Computed values

* amorphous Al2O3 with 7.2 OH per nm², reaction O-[C3H9Si]* + MoO2Br2 → O-MoO2Br* + [C3H9Si]Br at a full inhibitor layer of (dimethylamino)trimethylsilane (bound by SiMe3(NMe2) + H* → SiC3H9* + C2H7N; 2.7 per nm²), less one molecule per cell,, 1.11 nm² cell: r2SCAN+rVV10 (remark: one patch of a glass that a learned potential made; the slab has a lower form) reacting Si-Br distance at the transition state 2.62 Å, reacting Mo-O distance at the transition state 1.90 Å, reacting Si-O distance at the transition state 2.12 Å, reacting Mo-Br distance at the transition state 2.77 Å